Crystal & Symmetry & Case & Functional & Remark & Result & experimental value \\
\hline
ScPd5Te & P4/mmm, No. 123 & point defect Cl_{Te}, 1 in 4 & HSE12s & - & average DOS within approximately ±0.4 eV of the Fermi level 0.281 states/eV per atom & - \\
CoTeO3 & Pnma & - & N12 & not the ground state & net spin moment 0.60 μ_B/atom & - \\
monoclinic LaVO4 & - & point defect Ti_{V}, 1 in 4 & r2SCAN meta-GGA & doubtful: two programs disagree under PBEsol & ΔE_sub 1.43 eV & - \\
LiMnPO4 & Cmcm, No. 63 & point defect Cu_{Mn}, 1 in 4 & BEEF-vdW & not the ground state; doubtful: the moment doesn't fit the electron count, so bands are partly filled on this k-mesh & total spin magnetic moment of the cell 14.46 μB; highest spin magnetic moment among all atomic sites 4.423 μB & - \\
InGaS2 & P21/m, No. 11 & (010) slab, 5.5 Å film & HSE06 hybrid DFT & - & nearest-neighbor distance averaged over all atoms 2.335 Å; film thickness (nucleus to nucleus) 4.346 Å; min. internuclear distance 2.133 Å & - \\
CaO2 & C2/c, No. 15 & - & DFT (PBEsol) & - & formation enthalpy -2.06 eV/atom & CaO2 (C11, I4/mmm): formation enthalpy = -652.7 kJ/mol (298.15 K) \\
V6Mo2Mn & C2/m, No. 12 & (010) slab, 8.5 Å film & WC & - & electron work function 4.49 eV & - \\
SnGe13C2 & Cm, No. 8 & neutral point defect V_{C} (site 1 of 2), 48-atom cell, from the pure elements & MACE-MPA-0 (machine-learned potential) & - & formation energy E_f -2.26 eV & - \\